Calculated properties

DFT (r2SCAN) gives the (11-20) facet of AuCuSnBi (#156) (6.7 Å thick) a density of states N(E) averaged over approximately E<sub>F</sub> ± 0.2 eV of 0.518 states/eV per atom.